Li$_{2}$MgIn in Fm$\bar{3}$m, no. 225, orientation-averaged, single crystal, diffuse surface scattering (p = 0)
functional: RPBE + a Boltzmann size-effect model
remark: not checked against measurements; its bulk resistivity comes from a calculation that missed its lab check
resistivity at 295 K for a film thickness of 5 nm: 21.2 μΩ cm
resistivity at 295 K for a film thickness of 10 nm: 15.8 μΩ cm
resistivity at 295 K for a film thickness of 20 nm: 12.9 μΩ cm
resistivity at 295 K for a film thickness of 50 nm: 11.1 μΩ cm

ScRu3C in Pm-3m
functional: HSE06 hybrid DFT
remark: not checked against measurements
ballistic conductance per unit area across the (001) plane: 0.525 ×10¹⁵ S/m²
ballistic conductance per unit area across the (110) plane: 0.474 ×10¹⁵ S/m²
ballistic conductance per unit area across the (111) plane: 0.478 ×10¹⁵ S/m²
direction-averaged specific Sharvin conductance: 0.491 ×10¹⁵ S/m²

Al$_{3}$Ir in P6$_{3}$/mmc, no. 194, $\mathrm{Ir_{Al}}$, site symmetry -6m2, multiplicity 2
functional: r2SCAN meta-GGA
remark: the crystal distorts easily, so it may depend on the cell
defect relaxation volume (144-site supercell): 4.8 Å³

single Al_Si defect 4.5 Å beneath the Si-terminated CoSi$_{2}$(111) surface
functional: rev-vdW-DF2
height of the aluminum atom over the uppermost atoms of the pristine surface: -4.51 Å
Al displacement from the ideal lattice site: 0.02 Å
shortest Al–Co distance: 2.37 Å
shortest Al–Si distance: 2.67 Å
AIM atomic charge q_Al: 1.97 e
maximum host-atom displacement: 0.07 Å

O-site vacancy in 3:1 In:Ga amorphous oxide (cation atomic ratio), structure 5, 180 atoms per cell, E$_{F}$ = E$_{C}$, μ = ½E(O$_{2}$)
functional: HSE06 hybrid DFT
remark: a learned potential made the glass; not checked against measurements; corrected for the glass's own relaxation
formation energy of the most stable site plus percolation barrier for migration, charge +2: 2.52 eV

gallium nitride (GaN), $\mathrm{Fe_{Ga}}$-$\mathrm{Si_{Ga}}$ pair, charge +1, C1 symmetry, local vibrational mode: the 7th highest of 7, in a phonon gap
functional: r2SCAN meta-GGA
remark: its lab check passed, but had no case like this
wave number within the harmonic approximation: 393 1/cm
harmonic vibrational frequency with silicon-30 substituted for the defect's silicon-28 atom: 387 1/cm

gas-phase reaction TaH5 + H2S → TaH4(SH) + H2
functional: CCSD(T)//PBE0-D3(BJ)
remark: not checked against measurements; the reactants first form a complex; the barrier from the reactants' complex may be much higher
Δ‡H (one step, 298 K, from separated reactants): -13.0 kJ mol⁻¹

decomposition of adsorbed Ru(cyclo[C(CH$_{2}$CH$_{2}$)CHCHCHCHCH])(1,3-cyclohexadiene) to adsorbed Ru(1,3-cyclohexadiene) and adsorbed cyclo[C(CH$_{2}$CH$_{2}$)CHCHCHCHCH] on the (10$\bar{1}$5) surface of ruthenium, chd: 1,3-cyclohexadiene
functional: harmonic transition-state theory on r2SCAN+rVV10//rev-vdW-DF2
remark: the same calculation in rev-vdW-DF2 missed its lab check on barriers; a bond is so stretched that an adsorbate may be little more than its pieces; no saddle, and the path may rise further
log10 of the forward rate coefficient in s⁻¹ at 200 °C: 12.1
log10 of the forward rate coefficient in s⁻¹ at 300 °C: 12.1
log10 of the forward rate coefficient in s⁻¹ at 400 °C: 12.1

O-MoOF$_{3}$*-bearing amorphous SiO$_{2}$ surface with 4.1 OH per nm², made by O-H* + MoOF$_{4}$ → O-MoOF$_{3}$* + HF, H2 adsorbed, 1.45 nm² supercell
functional: transition-state theory on rev-vdW-DF2//r2SCAN+rVV10
remark: not checked against measurements; one patch of a glass that a learned potential made; the slab has a lower form
Arrhenius activation energy for molecular desorption (250 °C): 0.02 eV
150 °C rate constant for desorption as the intact molecule, as log10(k/s⁻¹): 12.0
250 °C rate constant for desorption as the intact molecule, as log10(k/s⁻¹): 12.1
350 °C rate constant for desorption as the intact molecule, as log10(k/s⁻¹): 12.1
450 °C rate constant for desorption as the intact molecule, as log10(k/s⁻¹): 12.1

polar orthorhombic (Pca21) ZrO$_{2}$ with Y on 6.25% of the cation sites and compensating vacancies on 1.56% of the O sites, (001) thin film, in-plane biaxial strain -3%, one Zr$_{30}$Y$_{2}$O$_{63}$ quasirandom supercell, homogeneous ferroelectric switching along the Pbcm path in which O²⁻ penetrates the cation planes
functional: r2SCAN+rVV10
transition-state cell volume normalized per cation site: 32.80 Å³
calculated electronic band gap (at the transition state): 3.46 eV

the Σ77 (8-23)[11-2] symmetric tilt grain boundary in fcc Al
functional: r2SCAN meta-GGA
remark: this method missed its lab check
GB energy: 0.577 J/m2
V$_{xs}$/A: 0.35 Å

monoclinic ZrO2 in P21/c, vacancy of Zr, in its lowest form at each charge
functional: DD-r2SCAN
remark: not checked against measurements
minimum eigenvalue of the elastic dipole tensor P(q = -4), electron chemical potential at the VBM (positive for a defect that expands the host): 2.5 eV
intermediate principal value of the elastic dipole tensor (positive = expansive) for charge state -4, Fermi level at the VBM: 9.0 eV
largest principal value of the elastic dipole tensor in charge state -4 with the Fermi level at the VBM (positive for lattice expansion): 22.6 eV

dissociative electron attachment to gas-phase CH$_{2}$ yielding H⁻ and CH
functional: CCSD(T)//ωB97X-D3(BJ)
remark: not checked against measurements
thermochemical threshold E$_{th}$(0 K): 3.56 eV

bixbyite indium(III) oxide, $\mathrm{Cl_{i}}$, dopant-favourable growth limit, μ_Cl − μ_Cl(elemental) = -1.2 eV
functional: r2SCAN with HSE06 band edges
remark: a lower state may be missing; an unsure finite-size correction; not checked against measurements
defect formation energy at the valence band maximum (q = +3): 2.17 eV

Ga$_{2}$O$_{3}$ (amorphous), one H2O molecule, most stable site in a single supercell, center 2.24 Å from the nearest unperturbed host atom, shortest guest–host distance d(H–O) = 1.68 Å, static
functional: r2SCAN+rVV10
remark: a learned potential made the glass; for the intact gas, which may also react with the glass
highest harmonic frequency of the guest (host atoms fixed): 3390 1/cm
2nd highest harmonic eigenfrequency of the guest with the glass immobilised: 3330 1/cm
3rd highest guest harmonic frequency in the frozen-host approximation: 1610 1/cm
harmonic vibrational frequency of the guest's 4th highest mode with the glass atoms frozen: 780 1/cm
harmonic vibrational frequency of the guest's 5th highest mode with the glass atoms frozen: 690 1/cm
harmonic vibrational frequency of the guest's 6th highest mode with the glass atoms frozen: 600 1/cm

a-In–Ga–Zn–O with cation ratio In:Ga:Zn = 1:3:6, Zn atom (bonded to 5 O at 2.01 to 2.16 Å) (the higher in coupling of 2 such), defect-free, melt-quenched sample 4
functional: LAK on r2SCAN geometries
remark: such values missed their lab check; a learned potential made the glass
nuclear quadrupole coupling constant C_Q of ⁶⁷Zn: 17.2 MHz

adsorbed H$_{2}$O on Sc–Si-terminated ScSi(010) (lattice constants ordered c < a < b)
functional: optB88-vdW//rev-vdW-DF2
remark: the same calculation in rev-vdW-DF2 missed its lab check on binding energies
ΔG of adsorption at 200 °C and a pressure of 10 Pa, harmonic adsorbate model: 0.19 eV
ΔG of adsorption at 300 °C and a pressure of 10 Pa, harmonic adsorbate model: 0.40 eV
ΔG of adsorption at 400 °C and a pressure of 10 Pa, harmonic adsorbate model: 0.61 eV

Rh_6 cluster on the clean α-MoO$_{3}$(010) surface, lowest-lying isomer found, unreacted with the support
functional: r2SCAN+rVV10
remark: this method missed its lab check
energy released per atom when isolated adatoms aggregate into the cluster (positive if exothermic): 0.38 eV
E$_{f}$/atom, referenced to the bulk metal: 1.92 eV
energy released per atom on forming the adsorbed cluster from free gas-phase atoms (positive if exothermic): 3.87 eV
fragmentation energy, N → 4 + 2 atoms, both fragments adsorbed: 0.34 eV
fragmentation energy, N → 3 + 3 atoms, both fragments adsorbed: 0.77 eV

bare RuAl(110) surface, surface Al atom (bonded to 6 Ru and 2 Al, and to O of the adsorbate; 0.1 Å above the adsorbate-free surface's top heavy atom) beside intact adsorbed hexafluoroacetylacetone (enol), adsorbed at an areal density of 1.00/nm²
functional: PBEsol ΔSCF on r2SCAN+rVV10 geometries
remark: its lab check passed, but had no case like this; its calibration, in a metal, may not carry over
Al 2p3/2 XPS peak position on a Fermi-referenced binding-energy scale calibrated with one measured line: 72.38 eV

solid Pb(C9H10NS2)2 (C9H10NS2 has SMILES CN(Cc1ccccc1)C(=S)[S-]), molecular solid, P2/c, 2 f.u. per primitive cell
functional: PBE0-D4//rev-vdW-DF2
remark: the same calculation in rev-vdW-DF2 missed its lab check on differences between like compounds
energy of sublimation in the static-lattice approximation: 207.3 kJ mol⁻¹
subl. enthalpy (298 K, ΔE$_{static}$ − 2RT approximation): 202.4 kJ mol⁻¹
dispersion component (D4) of the static energy of sublimation: 199.7 kJ mol⁻¹

Ti(NH$_{2}$)Cl$_{3}$ on N/Ti-terminated TiN(100)
functional: RPBE//rev-vdW-DF2
remark: the same calculation in rev-vdW-DF2 missed its lab check
energy of formation from Ti(s), HCl(g), NH$_{3}$(g) and H$_{2}$(g): -6.06 eV

threefold-coordinated Si atom with one dangling bond and three N neighbours, near the interface between Si$_{3}$N$_{4}$ and the polar faces of Al$_{0.25}$Ga$_{0.75}$N, 5.1 Å into the amorphous Si3N4 from interface 2, the N face, (000-1), of Al0.25Ga0.75N against Si3N4, total charge 0, reaction: Si-H + H′2 → Si-H′ + HH′
functional: r2SCAN + transition-state theory with a kT/h prefactor
remark: one path at one site in one model; not checked against measurements
log10 of the forward rate constant (s⁻¹) from the ZPE-corrected barrier at 125 °C: -15.7
log10 of the forward rate constant (s⁻¹) from the ZPE-corrected barrier at 400 °C: -3.8

interstitial silicon just below the Al/Ni-terminated (110) surface of NiAl, 1.4 Si atoms/nm², lowest-energy site 2.15–4.3 Å below the surface
functional: r2SCAN+rVV10 on rescaled rev-vdW-DF2 geometries
remark: the same calculation in rev-vdW-DF2 missed its lab check on pure metals; metastable, as a structure with a displaced host atom lies over 1 eV lower
absorption energy (Si taken from solid Si, negative if exothermic): 4.68 eV
ΔE vs. Si(ads): 4.37 eV

an isolated pair of neutral F and Os atoms, lowest electronic state found, head-on collision, by centre-of-mass energy
functional: scalar-relativistic PBE0
remark: not checked against measurements; lacks spin-orbit coupling, which matters here
closest-approach distance at 1 eV: 1.429 Å
closest-approach distance at 3 eV: 1.383 Å
closest-approach distance at 10 eV: 1.274 Å
closest-approach distance at 30 eV: 1.114 Å
closest-approach distance at 100 eV: 0.897 Å

polar orthorhombic (Pca21) HfO2 with Ti on 6.25% of the cation sites, (111) film at -3% biaxial strain, one quasi-random Hf30Ti2O64 cell, uniform polarization reversal with oxygen crossing the cation planes, through Pbcm
functional: DFT-LDA
remark: not checked against measurements
switching barrier E$_{b}$: 114.7 meV per formula unit
energy difference between the reversed and initial states at fixed dopant positions: -4.5 meV per formula unit
½ΔP on switching, c-axis component: 64.9 μC cm⁻²

Hf at the Cu Σ3 (111)[1$\bar{1}$0] symmetric tilt GB (fcc), A = 0.66 nm² per solute
functional: r2SCAN meta-GGA
remark: this method missed its lab check
segregation energy at the preferred site with respect to the substitutional position in bulk Cu (negative = exothermic): 0.05 eV

a-Si$_{3}$N$_{4}$ surface bearing 4.3 NH$_{2}$ groups and 4.3 NH groups per nm², MoCl5 adsorbed on a full inhibitor layer of octylphosphonic acid (bound by OctPO3H2 + NH2* → PC8H18O3* + NH3; 4.3 per nm²), 1.16 nm² supercell
functional: transition-state theory on HSE06-D3(BJ)//r2SCAN+rVV10
remark: not checked against measurements; one patch of a glass that a learned potential made; the slab has a lower form; with estimated vibrations
250 °C rate constant for desorption as the intact molecule, as log10(k/s⁻¹): 12.1

one magnesium atom on an unsupported 1H-NbS$_{2}$ monolayer with a pair of sulfur vacancies stacked directly above one another in the two faces
functional: RPBE on rev-vdW-DF2 geometries
remark: the same calculation in r2SCAN+rVV10 missed its lab check
depth of the deepest binding site below the free-atom energy (positive if bound): 2.19 eV
transition-state energy for penetration relative to the free atom: -0.41 eV
energy at the global minimum site vs. adatom on the pristine sheet: 0.24 eV
energy difference between the penetration transition state and an adatom on the pristine sheet, positive if the transition state is higher: 2.02 eV

Sc/Ta co-substituted Hf$_{0.5}$Zr$_{0.5}$O$_{2}$ (monoclinic, P21/c) with cation fractions of 3.12% and 3.12%, respectively, no applied stress, one SQS realization with cell contents Hf$_{15}$Zr$_{15}$ScTaO$_{64}$
functional: r2SCAN+rVV10
remark: not checked against measurements
shortest axis of the pseudocubic unit cell: 5.103 Å
intermediate pseudocubic lattice parameter: 5.201 Å
long-axis lattice parameter of the pseudocubic cell: 5.268 Å

the gas-phase dissociative electron attachment e⁻ + Ni(NH2)2 → Ni(NH2) + NH2⁻
functional: CCSD(T)//ωB97X-D3(BJ)
remark: not checked against measurements; spin-contaminated
thermochemical threshold E$_{th}$(0 K): 2.65 eV

polar orthorhombic (Pca21) ZrO$_{2}$ with Y on 6.25% of the cation sites and compensating vacancies on 1.56% of the O sites, unstressed, one Zr$_{30}$Y$_{2}$O$_{63}$ SQS, uniform polarization inversion, polar → tetragonal → reversed polar
functional: DFT (PBEsol)
½ΔP on switching, c-axis component: 48.8 μC cm⁻²

silver (Ag) in Fm$\bar{3}$m, no. 225, vacancy-mediated jump of one Al solute atom into an adjacent vacant Ag site, 2.9 Å hop along (0, 0.5, 0.5) in fractional coordinates
functional: r2SCAN meta-GGA
remark: not checked against measurements
migration barrier: 0.46 eV